Computed values

When Fe2S3 (iron(III) sulfide) (space group C2/m, #12) is calculated with PBEsol, the smallest separation between any iron atom and another atom is 2.147 Å.